Relaxed structures from a DFT study of Na on Al's site at the threading screw (c-type) dislocation in AlN (P63mc)

They can include metastable forms and reference structures, such as a clean host or a free molecule. Learned potentials proposed many of the starting structures, and made any amorphous part.

The defect in the dipole's cell (Al335N336Na, charge -1, net moment 1 μB), relaxed in r2SCAN:
672
Lattice="17.0646 -18.8737 2.4891 20.2065 18.8737 -2.4891 0 0 9.9566" pbc="T T T"
N 26.642 11.674 -1.414
N 17.363 11.69 -1.32
N 15.813 14.364 -1.301
N 20.451 11.696 -1.198
N 23.55 11.688 -1.231
N 18.895 14.413 -1.088
Al 14.23 9.897 -1.018
N 22.001 14.401 -1.04
Al 26.67 9.868 -0.873
Al 15.802 7.229 -0.821
Al 25.119 7.174 -0.755
Al 17.345 9.898 -0.761
Al 15.78 12.573 -0.819
N 20.445 17.107 -0.782
Al 23.561 9.88 -0.69
Al 25.116 12.571 -0.67
Al 17.35 4.507 -0.556
Al 18.9 7.196 -0.646
Al 22.01 7.185 -0.623
Al 20.45 9.89 -0.65
Al 18.889 12.594 -0.614
Al 22.003 12.582 -0.567
Al 20.456 4.496 -0.469
Al 23.574 4.479 -0.53
Al 17.318 15.284 -0.498
Al 20.442 15.277 -0.378
Al 18.906 1.809 -0.234
Al 22.014 1.8 -0.229
N 34.368 1.825 -0.237
N 4.915 4.508 -0.103
Al 1.798 0.884 0.099
Al 4.896 0.882 0.098
Al 35.953 0.887 0.142
N 7.981 4.617 0.1
Al 14.12 -0.923 0.201
N 9.334 2.075 0.176
N 32.834 4.518 0.205
Al 26.552 -0.964 0.276
Al 7.939 0.928 0.256
Al 32.81 0.922 0.335
N 31.152 1.818 0.287
N 9.6 7.212 0.403
Al 15.769 -3.581 0.495
Al 25.081 -3.609 0.509
Al 6.455 3.597 0.486
N 11.159 9.904 0.543
N 11.066 -4.506 0.605
N 11.159 4.507 0.591
N 29.775 -4.536 0.668
Al 29.601 -1.338 0.691
Al 11.064 1.5 0.674
N 29.683 4.513 0.67
Al 12.666 -3.531 0.827
Al 7.982 6.353 0.809
N 12.71 7.211 0.762
Al 26.609 -6.336 0.882
Al 28.093 -3.767 0.933
Al 31.314 3.603 0.925
Al 9.449 3.773 0.886
N 28.179 7.193 0.874
N 14.258 9.911 0.883
N 31.382 -1.892 1.017
N 12.873 1.964 1.041
N 26.63 9.875 1.027
N 7.977 -4.493 1.062
N 26.588 4.513 1.097
N 14.282 4.558 1.099
N 15.817 7.217 1.081
N 25.073 7.193 1.142
N 17.358 9.91 1.139
N 15.803 12.624 1.079
Al 11.13 -6.292 1.183
N 9.559 -1.744 1.23
N 28.087 1.833 1.201
Al 11.12 6.31 1.169
N 23.538 9.895 1.211
N 25.09 12.592 1.233
Al 9.57 -9.003 1.321
Al 29.739 -6.293 1.28
N 17.347 4.477 1.345
Al 29.771 6.284 1.285
N 18.9 7.187 1.255
N 21.992 7.184 1.279
Al 12.674 9.009 1.319
N 20.448 9.897 1.252
N 18.904 12.61 1.286
N 21.996 12.601 1.333
N 4.899 -4.481 1.354
N 20.442 4.473 1.433
N 23.536 4.473 1.372
N 17.36 15.319 1.399
Al 9.563 -3.626 1.518
N 6.428 -1.779 1.536
Al 28.218 8.976 1.467
Al 14.22 11.71 1.478
N 20.452 15.303 1.521
Al 8.014 -6.31 1.556
Al 31.291 -3.596 1.594
N 34.369 -1.74 1.645
N 15.771 1.751 1.581
N 25.073 1.766 1.571
Al 12.705 3.685 1.56
Al 28.169 3.654 1.558
Al 26.649 6.302 1.632
Al 14.237 6.35 1.578
Al 15.784 9.017 1.626
N 3.348 -1.773 1.678
N 18.882 1.769 1.668
N 21.988 1.766 1.674
Al 25.1 8.98 1.718
Al 26.65 11.645 1.669
Al 29.587 1.022 1.83
Al 17.334 6.301 1.815
Al 18.888 8.995 1.804
Al 21.997 8.987 1.836
Al 17.329 11.704 1.757
Al 23.55 11.68 1.847
Al 15.756 14.417 1.758
Al 6.465 -3.615 1.923
Al 15.775 3.61 1.916
Al 25.107 3.599 1.948
Al 20.444 6.292 1.912
Al 23.552 6.288 1.855
Al 20.44 11.689 1.878
N 17.3 -0.929 1.99
N 20.417 -0.925 1.975
N 23.508 -0.937 1.999
N 1.804 0.923 2
N 4.904 0.928 2.004
N 35.97 0.935 2.038
Al 18.881 14.387 1.993
Al 21.998 14.377 2.038
Al 3.352 -3.604 2.084
N 14.095 -0.975 2.122
N 26.525 -0.949 2.119
N 7.947 0.939 2.121
Al 18.887 3.601 2.074
Al 21.999 3.596 2.083
Al 7.879 -0.888 2.231
Al 10.668 -0.72 2.205
Al 14.139 0.948 2.188
Al 26.616 0.89 2.209
N 32.835 0.972 2.228
N 18.869 -14.376 2.34
N 18.87 -3.612 2.258
N 21.983 -3.617 2.271
Al 4.89 -0.914 2.345
Al 32.732 -0.945 2.281
N 29.388 -0.674 2.298
Al 17.32 0.911 2.335
Al 23.547 0.904 2.344
Al 20.45 17.07 2.29
N 15.747 -14.372 2.438
N 20.429 -6.297 2.437
N 15.752 -3.618 2.391
N 25.095 -3.631 2.413
Al 1.793 -0.911 2.386
Al 35.939 -0.907 2.382
Al 20.438 0.909 2.364
N 10.972 0.996 2.432
N 6.475 3.621 2.392
N 17.316 -11.688 2.521
N 20.427 -11.679 2.489
N 18.874 -8.99 2.522
N 17.318 -6.3 2.493
N 23.544 -6.307 2.529
N 23.525 -11.644 2.607
N 15.766 -9.002 2.636
N 21.981 -8.979 2.553
N 14.201 -11.676 2.697
N 25.103 -8.989 2.732
N 14.207 -6.34 2.695
N 12.637 -3.682 2.732
Al 15.742 -1.767 2.729
Al 18.868 -1.781 2.662
Al 21.971 -1.784 2.673
Al 3.354 1.78 2.684
N 9.555 3.697 2.746
N 8.027 6.328 2.709
N 26.655 -6.308 2.78
N 28.203 -3.649 2.773
Al 25.044 -1.791 2.781
Al 6.435 1.785 2.781
Al 34.44 1.772 2.819
N 31.361 3.796 2.787
Al 17.316 -15.296 2.887
Al 20.421 -15.296 2.862
N 12.641 -8.994 2.891
Al 20.429 -4.479 2.909
Al 18.876 -12.598 3.039
N 11.074 -11.681 3.002
Al 17.329 -4.479 2.967
Al 23.534 -4.486 2.99
Al 28.153 -1.752 3.023
Al 4.909 4.486 2.973
Al 14.208 -15.289 3.058
Al 15.774 -12.597 3.142
Al 21.972 -12.585 3.084
Al 17.334 -9.9 3.149
Al 20.428 -9.887 3.11
Al 18.882 -7.185 3.071
Al 21.978 -7.177 3.096
N 11.083 -6.305 3.084
Al 9.495 1.851 3.051
N 11.161 6.281 3.07
Al 23.519 -9.865 3.223
N 9.532 -8.993 3.22
Al 15.791 -7.206 3.196
N 29.786 -6.247 3.178
Al 14.243 -4.539 3.179
Al 7.979 4.525 3.231
N 29.742 6.304 3.182
N 12.71 8.978 3.219
Al 14.23 -9.893 3.33
Al 25.08 -7.185 3.272
Al 26.631 -4.487 3.266
Al 12.726 -1.959 3.318
Al 31.513 2.043 3.271
Al 32.936 4.578 3.292
Al 12.673 -12.583 3.388
N 9.422 -3.729 3.387
N 28.07 3.771 3.433
N 28.191 8.986 3.368
N 14.263 11.681 3.374
Al 26.638 -9.866 3.473
Al 12.678 -7.205 3.481
N 7.955 -6.334 3.457
N 31.332 -3.43 3.529
N 29.733 1.632 3.511
N 12.675 3.528 3.459
N 14.251 6.278 3.472
N 26.603 6.335 3.535
Al 9.568 7.2 3.473
N 15.807 8.983 3.524
Al 11.12 -9.901 3.627
Al 28.195 -7.163 3.581
N 25.077 8.993 3.62
Al 11.126 9.9 3.62
N 26.633 11.666 3.571
N 15.838 14.363 3.65
Al 11.101 -4.517 3.671
Al 29.73 -4.425 3.749
Al 11.077 4.502 3.688
Al 29.782 4.487 3.738
N 17.349 6.272 3.715
N 18.903 8.979 3.704
N 21.994 8.984 3.738
N 17.365 11.681 3.655
N 23.545 11.697 3.749
Al 9.565 -7.215 3.841
N 6.427 -3.58 3.833
N 10.962 -1.376 3.801
N 15.79 3.566 3.808
N 20.444 6.274 3.812
N 23.533 6.277 3.758
N 20.451 11.695 3.781
N 25.073 3.582 3.855
Al 12.665 7.199 3.851
Al 28.221 7.189 3.946
N 18.906 14.405 3.895
N 22.007 14.405 3.94
N 3.339 -3.575 3.984
N 18.889 3.574 3.972
N 21.986 3.572 3.983
Al 14.224 9.897 3.96
N 7.903 -0.871 4.077
N 14.134 0.868 4.104
N 26.623 0.904 4.083
Al 26.662 9.868 4.11
Al 15.788 12.574 4.148
Al 7.965 -4.6 4.178
Al 9.286 -2.059 4.21
N 4.882 -0.879 4.244
N 32.877 -0.832 4.196
N 17.316 0.878 4.229
N 23.543 0.878 4.247
Al 28.06 2.049 4.163
Al 14.204 4.495 4.153
Al 26.616 4.582 4.225
Al 15.778 7.199 4.157
Al 25.092 7.21 4.231
Al 17.338 9.888 4.216
N 20.473 17.111 4.194
N 1.801 -0.879 4.285
N 35.98 -0.867 4.275
N 20.437 0.881 4.264
Al 12.479 1.775 4.268
Al 18.887 7.191 4.331
Al 20.444 9.89 4.329
Al 23.55 9.893 4.292
Al 25.114 12.577 4.309
Al 4.898 -4.507 4.432
Al 17.32 4.497 4.42
Al 21.997 7.191 4.357
Al 18.889 12.588 4.366
Al 22.001 12.586 4.413
Al 20.441 4.496 4.509
Al 23.549 4.495 4.452
Al 17.332 15.284 4.476
N 15.809 -1.823 4.624
N 18.895 -1.81 4.561
N 22.002 -1.81 4.574
Al 31.321 -1.733 4.595
N 3.385 1.809 4.585
Al 15.718 1.806 4.601
Al 20.449 15.28 4.599
Al 6.431 -1.812 4.672
N 25.114 -1.812 4.682
Al 34.403 -1.796 4.694
N 6.519 1.808 4.683
Al 18.875 1.808 4.737
Al 25.12 1.803 4.656
N 34.484 1.831 4.712
N 17.322 -15.261 4.787
N 20.431 -15.263 4.764
N 20.443 -4.498 4.81
Al 3.347 -1.81 4.763
Al 22.001 1.805 4.75
N 18.882 -12.577 4.94
N 17.334 -4.506 4.866
N 23.563 -4.503 4.892
N 28.235 -1.888 4.864
N 9.699 1.856 4.909
N 4.941 4.499 4.876
N 14.213 -15.246 4.956
N 15.77 -12.569 5.043
N 21.99 -12.57 4.985
N 17.333 -9.894 5.049
N 20.439 -9.883 5.011
N 18.886 -7.194 4.972
N 21.997 -7.187 4.997
N 23.546 -9.873 5.122
N 15.791 -7.224 5.095
N 14.268 -4.614 5.075
Al 17.353 -0.881 5.063
Al 20.448 -0.882 5.054
Al 23.555 -0.878 5.087
Al 26.721 -0.924 5.147
Al 1.825 0.883 5.081
Al 4.936 0.879 5.087
Al 36.012 0.879 5.133
N 31.638 2.078 5.116
N 8.059 4.516 5.121
Al 17.32 -17.094 5.193
N 14.218 -9.867 5.229
N 25.112 -7.201 5.17
N 26.681 -4.524 5.157
N 12.916 -2.074 5.15
Al 14.31 -0.927 5.227
Al 8.129 0.922 5.186
N 32.908 4.6 5.194
N 12.676 -12.508 5.281
Al 18.894 -3.577 5.336
Al 21.998 -3.578 5.347
Al 32.981 0.906 5.297
Al 30.048 1.189 5.26
Al 18.879 -14.395 5.419
N 26.671 -9.885 5.372
N 12.65 -7.204 5.383
N 9.612 7.197 5.371
Al 15.784 -14.39 5.517
N 11.093 -9.884 5.527
N 28.236 -7.197 5.477
Al 20.439 -6.275 5.516
Al 15.795 -3.595 5.457
Al 25.103 -3.578 5.494
Al 6.48 3.58 5.48
N 11.157 9.887 5.519
Al 17.338 -11.695 5.6
Al 20.43 -11.687 5.567
Al 18.887 -8.985 5.6
Al 21.98 -8.973 5.633
Al 17.344 -6.285 5.568
Al 23.542 -6.276 5.61
N 11.089 -4.504 5.57
N 29.814 -4.488 5.642
N 11.181 4.503 5.582
N 29.776 4.501 5.643
Al 23.517 -11.667 5.694
Al 15.801 -8.998 5.717
N 9.537 -7.202 5.742
Al 11.186 -1.498 5.651
N 12.707 7.196 5.748
Al 14.25 -11.66 5.778
Al 25.085 -8.98 5.811
Al 14.269 -6.348 5.787
Al 28.191 -3.52 5.819
Al 9.582 3.53 5.806
Al 8.021 6.297 5.78
N 28.195 7.19 5.847
Al 26.642 -6.285 5.851
Al 12.8 -3.771 5.861
N 14.259 9.894 5.86
Al 12.68 -8.996 5.968
N 9.377 -1.962 6.023
N 28.36 1.788 6.008
Al 31.429 3.68 5.967
N 14.273 4.491 6.036
N 26.645 9.89 6.01
Al 11.128 -11.681 6.084
Al 11.129 -6.305 6.149
N 7.965 -4.554 6.083
N 26.673 4.473 6.123
N 15.812 7.196 6.053
N 25.098 7.181 6.132
N 17.362 9.893 6.116
N 15.82 12.587 6.051
Al 29.736 -6.262 6.242
N 12.692 1.744 6.203
Al 11.117 6.289 6.159
Al 29.788 6.279 6.241
N 18.905 7.183 6.233
N 20.454 9.893 6.231
N 23.548 9.894 6.192
N 25.102 12.601 6.209
Al 9.573 -8.999 6.298
N 4.899 -4.473 6.332
N 17.351 4.479 6.323
N 22.004 7.178 6.259
Al 12.675 8.996 6.297
N 18.907 12.605 6.267
N 22.004 12.601 6.313
N 31.501 -1.837 6.418
N 20.457 4.471 6.411
N 23.568 4.457 6.353
Al 28.228 8.976 6.444
Al 14.225 11.689 6.447
N 17.352 15.314 6.383
Al 9.543 -3.682 6.542
Na 29.462 -0.882 6.515
N 15.824 1.778 6.505
Al 12.686 3.626 6.493
Al 28.29 3.557 6.539
Al 14.233 6.307 6.532
N 20.458 15.303 6.498
Al 8.009 -6.346 6.558
Al 31.324 -3.627 6.621
N 34.478 -1.753 6.59
N 6.479 -1.749 6.569
N 25.194 1.722 6.562
N 18.908 1.771 6.639
Al 26.683 6.283 6.622
Al 15.784 9 6.599
Al 26.674 11.675 6.647
N 3.369 -1.767 6.665
N 22.029 1.762 6.653
Al 25.115 8.98 6.698
Al 17.338 11.684 6.735
Al 17.338 6.3 6.793
Al 23.568 6.278 6.835
Al 18.894 8.989 6.782
Al 22.006 8.984 6.815
Al 23.562 11.683 6.825
Al 15.781 14.356 6.756
Al 6.472 -3.608 6.903
Al 15.784 3.614 6.894
Al 25.15 3.571 6.924
Al 20.452 6.29 6.89
Al 20.447 11.687 6.857
N 17.35 -0.928 6.968
N 20.455 -0.924 6.955
N 23.579 -0.934 6.983
N 1.819 0.926 6.982
N 4.944 0.93 6.983
N 35.97 0.933 7.037
Al 18.898 3.602 7.048
Al 18.885 14.388 6.966
Al 22.007 14.379 7.015
N 17.342 -17.06 7.094
Al 3.358 -3.6 7.067
N 26.792 -1.005 7.085
N 14.306 -0.939 7.092
N 8.152 0.975 7.107
Al 22.018 3.593 7.064
N 18.888 -3.611 7.237
N 22.003 -3.614 7.246
Al 8.111 -0.947 7.174
Al 32.926 -0.901 7.243
Al 11.578 0.725 7.179
Al 14.371 0.889 7.202
Al 26.818 0.879 7.201
N 32.844 0.946 7.174
N 18.886 -14.375 7.319
Al 4.93 -0.91 7.328
Al 17.364 0.913 7.309
Al 20.467 0.91 7.341
Al 23.605 0.905 7.326
Al 20.46 17.069 7.275
N 15.773 -14.362 7.417
N 20.438 -6.298 7.416
N 15.776 -3.62 7.363
N 25.122 -3.623 7.389
N 11.281 -0.992 7.407
Al 1.814 -0.909 7.369
Al 35.983 -0.908 7.378
N 6.495 3.618 7.376
N 17.327 -11.683 7.501
N 20.439 -11.683 7.469
N 18.882 -8.991 7.501
N 21.992 -8.987 7.533
N 17.329 -6.302 7.469
N 23.554 -6.302 7.509
N 23.549 -11.675 7.591
N 15.776 -8.991 7.618
Al 18.902 -1.78 7.644
Al 22.011 -1.782 7.649
N 14.225 -11.646 7.679
N 25.108 -8.995 7.708
N 14.225 -6.325 7.688
N 26.668 -6.318 7.743
N 12.695 -3.695 7.721
N 28.253 -3.613 7.74
Al 15.817 -1.784 7.75
Al 25.143 -1.773 7.722
Al 3.373 1.782 7.659
Al 6.504 1.768 7.716
N 9.61 3.682 7.712
N 8.038 6.337 7.672
Al 20.438 -15.296 7.841
Al 34.386 1.765 7.815
Al 17.334 -15.294 7.867
N 12.648 -8.982 7.869
Al 17.344 -4.484 7.942
Al 20.444 -4.478 7.888
N 31.271 3.536 7.859
Al 14.238 -15.287 8.029
Al 18.885 -12.597 8.019
N 11.095 -11.662 7.986
Al 23.55 -4.477 7.97
Al 12.756 -1.849 8.024
Al 4.917 4.479 7.954
Al 15.784 -12.59 8.122
Al 21.984 -12.594 8.065
Al 17.339 -9.896 8.13
Al 20.435 -9.89 8.089
Al 18.89 -7.185 8.05
Al 21.987 -7.18 8.073
N 11.088 -6.279 8.05
N 29.774 -6.292 8.146
N 29.735 6.248 8.147
N 11.164 6.302 8.06
Al 23.531 -9.883 8.199
N 9.538 -8.976 8.2
Al 15.801 -7.2 8.185
Al 25.088 -7.189 8.242
Al 14.272 -4.522 8.206
Al 26.651 -4.501 8.201
Al 8.005 4.538 8.16
N 12.713 8.987 8.197
Al 14.239 -9.876 8.314
Al 28.146 -1.865 8.316
N 29.591 0.655 8.26
Al 31.18 1.678 8.286
Al 9.521 1.959 8.299
Al 32.871 4.457 8.279
N 28.195 8.965 8.344
N 14.265 11.676 8.348
Al 12.702 -12.545 8.378
Al 26.637 -9.884 8.449
N 9.573 -3.526 8.441
N 28.184 3.46 8.448
N 12.825 3.728 8.362
N 14.292 6.333 8.433
Al 12.682 -7.194 8.455
N 7.995 -6.277 8.454
N 31.35 -3.642 8.499
N 26.647 6.252 8.516
Al 9.568 7.202 8.457
N 15.819 9 8.499
Al 11.125 -9.888 8.608
Al 28.188 -7.188 8.559
Al 11.147 4.516 8.648
N 25.095 8.971 8.596
Al 11.124 9.891 8.6
Al 11.172 -4.499 8.668
Al 29.736 -4.51 8.734
Al 29.76 4.448 8.741
N 17.362 6.282 8.696
N 23.548 6.261 8.733
N 18.908 8.983 8.684
N 22 8.979 8.715
Al 9.582 -7.197 8.832
N 6.457 -3.566 8.794
N 29.754 -0.806 8.788
N 11.285 1.377 8.778
N 25.091 3.534 8.817
N 15.82 3.579 8.804
N 20.454 6.274 8.79
Al 12.681 7.212 8.818
N 18.908 3.574 8.948
Al 28.228 7.166 8.932
N 3.355 -3.574 8.966
N 14.345 0.871 9.05
N 22 3.567 8.962
Al 8.044 -4.494 9.136
Al 31.436 -1.841 9.102
N 8.116 -0.867 9.09
N 32.955 -0.807 9.126
N 26.645 0.777 9.114
N 4.934 -0.878 9.221
N 17.368 0.879 9.209
N 20.453 0.878 9.239
N 23.551 0.863 9.221
Al 12.962 2.059 9.185
Al 26.68 4.456 9.169
Al 14.283 4.599 9.152
Al 9.771 -1.775 9.254
N 1.814 -0.88 9.267
N 35.984 -0.875 9.277
Al 28.285 1.685 9.284
Al 4.926 -4.497 9.407
N 18.865 -1.81 9.544
N 21.974 -1.82 9.546
N 25.056 -1.857 9.616
Al 6.532 -1.806 9.588
N 3.352 1.811 9.558
N 6.44 1.824 9.612
Al 15.819 1.812 9.641
Al 25.145 1.771 9.628
N 20.438 -15.262 9.741
Al 3.377 -1.808 9.734
N 15.729 -1.809 9.652
Al 34.399 -1.789 9.699
N 17.32 -15.26 9.766
N 17.306 -4.501 9.846
N 20.427 -4.501 9.788
N 14.198 -15.267 9.93
N 18.877 -12.577 9.919
N 23.539 -4.517 9.87
N 12.549 -1.858 9.882
N 15.759 -12.578 10.022
N 21.991 -12.576 9.965
N 17.32 -9.89 10.029
N 20.432 -9.885 9.99
N 18.873 -7.193 9.952
N 21.985 -7.193 9.973
Al 20.428 -0.886 10.031
N 23.539 -9.881 10.097
N 15.762 -7.203 10.082
N 25.091 -7.227 10.142
N 26.617 -4.616 10.098
N 14.188 -4.518 10.097
N 27.989 -2.113 10.11
Al 17.314 -0.88 10.052
Al 23.523 -0.896 10.053
Al 17.319 -17.091 10.174
N 14.201 -9.889 10.213
N 12.641 -12.591 10.276
Al 18.876 -3.579 10.314
Al 21.981 -3.583 10.326
Al 18.877 -14.396 10.396
N 26.667 -9.888 10.351
N 12.634 -7.203 10.354
Al 15.765 -14.4 10.492
Al 20.427 -11.69 10.545
N 11.087 -9.903 10.508
N 28.224 -7.211 10.462
Al 20.428 -6.277 10.493
Al 17.327 -11.697 10.577
Al 18.878 -8.985 10.578
Al 21.975 -8.978 10.609
Al 17.328 -6.281 10.55
Al 23.529 -6.288 10.585
Al 23.519 -11.671 10.663
Al 15.781 -8.995 10.696
N 9.54 -7.201 10.729
Al 14.223 -11.697 10.757
Al 25.074 -8.995 10.788
Al 14.226 -6.299 10.76
Al 12.671 -8.997 10.947
Al 11.113 -11.709 11.06
N 17.304 -17.061 12.073
